DFT results

According to rev-vdW-DF2, the bond scission of adsorbed PH3 that gives PH2* and H* on copper (111) has a phosphorus-hydrogen distance in the activated complex (bond being broken) of 2.04 angstrom, an imaginary frequency of the transition state (magnitude, rigid slab) of 857 cm⁻¹, a Bader charge on the adsorbate in the transition state (net) of -0.13 e and a ZPE difference between transition state and initial state of -0.12 eV.